{"compound": "Mn2 O7 Sb2", "space_group": "Fd-3m", "system": "F replacing O (F_O) (4-fold site), substituted fraction x = 1/28", "method": "r2SCAN+rVV10", "remark": "not the ground state; doubtful: the moment doesn't fit the electron count, so bands are partly filled on this k-mesh", "calculated ε(lowest unoccupied) − ε(highest occupied) [eV]": 0.000}